Task: estimate the LAK on r²SCAN geometries result for a Ga atom (bonded to 4 O; to 5 O without the defect; 3.77 Å from the defect) at an O vacancy holding one H (charge -1; as H on metal; the missing O was bonded to 1 In and 3 Zn; nearest metals In at 1.4 Å, Zn at 2.2 Å, Zn at 2.4 Å, Zn at 3.0 Å and In at 3.2 Å) in InGaZnO$_{4}$ with an amorphous structure (remark: such values missed their lab check; a learned potential made the glass; metals trap two of the electrons, and in HSE06 such forms are almost never as stable as charge +1; includes a lasting rearrangement of the glass).
Answer: quadrupole coupling C_Q of ⁷¹Ga 27.8 MHz